Simulation summary

At the ωB97M-V//r²SCAN+rVV10 level, amorphous SiO$_2$ bearing 4.1 OH per nm², with adsorbed B$_2$H$_6$ (molecular adsorption, coverage 0.69 nm⁻²) (remark: the same calculation in r2SCAN+rVV10 missed its lab check; one small patch, and a learned potential made the glass; the surface is metastable, as it has a lower form) shows a binding energy to the surface (negative if bound) of -0.41 eV.